DFT results

B2GP-PLYP-D3(BJ)//ωB97X-D3(BJ) run on gaseous Ru(CO)2(tBu-dad), name: dicarbonyl(1,4-di-tert-butyl-1,4-diazabutadiene)ruthenium (remark: not checked against measurements; a ground state's spin is unsure) finished: VIE = 5.89 eV, adiabatic ionization potential = 5.73 eV, vertical electron affinity = 1.94 eV, adiabatic electron affinity = 2.18 eV
rev-vdW-DF2 run on Al(iPr-amd)Cl2* → AlCl2* + iPr-amd* over Al-terminated NiAl(100), iPr-amd: N,N'-diisopropylacetamidinate (remark: this method missed its lab check; the barrier may be far too high, as the path may not begin at the reactant's lowest pose) finished: activation energy (E_a) relative to the adsorbed reactant state = 0.53 eV, transition-state energy relative to the gas-phase reactant = -2.10 eV
PBE0-D3(BJ)/SMD//B3LYP-D4 with 12 explicit outer waters run on aqueous speciation reaction [Zr(OH)4(H2O)2] + C8H6O4 = [Zr(C8H4O4)(OH)2(H2O)3] + H2O, ligand, in any protonation state: phthalate (remark: not checked against measurements, and ωB97M-V/SMD's mean absolute error on binding constants is 2.5 log units) finished: decadic logarithm of K_eq at 25 °C = 7.7
PBEsol at r²SCAN's lattice run on anatase titanium(IV) oxide (I4_1/amd, no. 141), N dopant on an O site neighboring a N dopant on an O site, charge +2, Ci but nearly C2h symmetry, local vibrational mode: the only one, mainly a stretch of N-N (remark: its lab check passed, but had no case like this) finished: harmonic frequency ω = 1556 cm⁻¹
BEEF-vdW on rescaled rev-vdW-DF2 geometries run on Ir in place of one Si atom 3.2 Å below the Si-terminated Mo3Si(110) surface (remark: the same calculation in rev-vdW-DF2 missed its lab check on pure metals) finished: formation energy of substitutional Ir on the Si site (referenced to the elemental solids) = 1.07 eV
HSE06 on r²SCAN geometries run on non-crystalline InGaZnO4 formed by cooling at 3 kelvin per picosecond, Zn atom (bonded to 4 O; 3.70 Å from the defect) at an O vacancy holding two H (charge +2; as one H on metal and a hydroxyl; the missing O was bonded to 2 In and 2 Zn; nearest metals In at 2.1 Å, In at 2.1 Å, Zn at 2.2 Å, Zn at 2.5 Å and Ga at 3.4 Å) (remark: such values missed their lab check; a learned potential made the glass) finished: ⁶⁷Zn quadrupolar coupling constant C_Q = -26.6 MHz
RPBE//rev-vdW-DF2 run on the reaction CH2C(C)CH2* → CH2C(C)CH* + H* on Al/Ru-terminated RuAl(110) finished: activation energy (E_a) relative to the adsorbed reactant state = 0.75 eV
HSE06 run on tetragonal rutile tin(IV) oxide, Sb dopant on a Sn site neighboring a N dopant on an O site, charge +1, spin 1/2, about Cs symmetry, nucleus: O with 1 Sb at 2.00 Å and 2 Sn at 2.12 Å, 2.85 Å from the atom with the most spin, mean of 2 alike finished: PAW-sphere p spin population of the atom = 0.013 electrons
HSE06 run on β-gallium sesquioxide (C2/m, no. 12), missing Ga atom neighboring a Hf dopant on a Ga site, charge -1, spin 1/2, on the Ga site with 4 O at a mean 1.84 Å and the Ga site with 4 O at a mean 1.84 Å, about Cs symmetry, nucleus: Hf with 6 O at 2.04 to 2.08 Å, part of the defect, 3.74 Å from the atom with the most spin (remark: this charge is never the stable one; the isotropic part lacks core polarization) finished: A_iso(¹⁷⁷Hf) = -0.40 MHz, axial part (A∥ − A_iso)/2 of the ¹⁷⁷Hf hyperfine tensor = 0.06 MHz
r2SCAN run on amorphous Ga-Zn oxide (Ga:Zn = 2:1), Ga atom (bonded to 5 O at 1.82 to 2.03 Å), defect-free, quenched sample 3 (remark: such values missed their lab check; a learned potential made the glass) finished: ⁷¹Ga QCC (C_Q) = -12.3 MHz, asymmetry η_Q of the quadrupole coupling tensor = 0.73
HISS run on H interstitial (H_i) near the interface, o-Hf0.5Zr0.5O2(100) on a-SiO2, 6.2 Å into the orthorhombic Hf0.5Zr0.5O2 from interface 2, bonded to 1 O at charge +1, bonded to 1 Hf + 1 Zr at charge -1 (remark: one site in one model; shallow levels aren't counted; its depth differs with its charge) finished: lowest-energy charge state with the Fermi level at the valence-band maximum of orthorhombic Hf0.5Zr0.5O2 = 1 e, thermodynamically stable charge state at E_F = E_CBM of orthorhombic Hf0.5Zr0.5O2 = -1 e
ωB97M-V/SMD//B3LYP-D4 run on Si-N bond breaking by aqueous NH4⁺/HF2⁻ etchant in the Si nitride model cluster SiF3-NHSiH3, 3 further explicit waters, etchant at 1 mol/L, its parts already together, associative path (remark: this method missed its lab check) finished: Gibbs free energy of the fourth intermediate (adduct) relative to the separated reactants at 25 °C = -55.3 kJ/mol, ΔG of TS5 (Si–N cleavage) vs. separated reactants at 25 °C = -21.8 kJ/mol
RPBE on r²SCAN+rVV10 geometries run on Pt(111)/Pca2_1-Hf0.5Zr0.5O2(111)/Pt(111) junction in short circuit, 8 cation planes thick, ordered alloy, fcc Pt strained to fit the film, abrupt single-domain model, polarization counted from cubic fluorite (remark: the same calculation in HSE06 missed its lab check; an electrode reconstructed) finished: electron Schottky barrier height with polarization pointing away from the interface = 2.18 eV, Φ_n (P pointing toward the interface) = 2.16 eV, E_F − E_V at the interface that the polarisation points away from = 1.96 eV, hole Schottky barrier height with polarization pointing toward the interface = 1.98 eV
RPBE run on Mg diffusion along the Σ5 (001) twist grain boundary in fcc Cu (remark: the same calculation in r2SCAN missed its lab check) finished: relative stability of substitutional Mg (energy above the lowest-energy Mg state there) = 0.00 eV, excess energy of the Mg_Cu–V_Cu defect complex over the most favorable Mg state there = 0.20 eV, Mg interstitial(cy) energy relative to the Mg ground-state configuration there = 0.48 eV
r²SCAN+rVV10 run on Ge(100)-(2×1), with one H on each dimer atom, after replacing 4.7 H per nm² by F, 1.28 nm² cell (remark: from a provisional projection) finished: ICOHP(F-Ge), mean for added F bonded to 1 Ge = -6.99 eV, average F–Ge ICOBI of added F atoms coordinated to 1 Ge = 0.69
PBEsol on HSE06 geometries run on 3C-SiC (F-43m), W on Si's site, 3C polytype, charge +1, spin 1/2, about D2d symmetry, nucleus: Si with 4 C at 1.88 to 1.89 Å, 5.34 Å from the atom with the most spin, mean of 8 alike (remark: not a gapped ground state in this method; the isotropic part lacks core polarization) finished: ²⁹Si isotropic hyperfine coupling constant = -1.96 MHz, anisotropic part b of the silicon-29 hyperfine interaction (where A∥ = a + 2b) = -0.07 MHz